smirnite (Bi2O5Te), conduction-band electrons / r²SCAN+SOC / Seebeck coefficient (1e+21 cm⁻³ doping, 300 K) -8 μV/K